First-principles data

| compound | space group | system | functional | remark | Huang–Rhys factor in charge state -1, starting from the geometry of charge state -2 | ħω_eff, charge state q = -1, along the -1/-2 configuration coordinate [meV] | ħω_eff, charge state q = -2, along the -1/-2 configuration coordinate [meV] | PL FWHM (0 K, hole capture, initial charge -2) [eV] |
|---|---|---|---|---|---|---|---|---|
| quartz (O2Si) | P3_221 | N interstitial, M_tot = 0 μ_B at q = -1, M_tot = 1 μ_B at q = -2, metastable state at q = -1 | DFT-r2SCAN | a lower electronic state was found; one charge is never the lowest (negative U); one vibration describes it poorly; such values missed their lab check | 94 | 25 | 40 | 0.66 |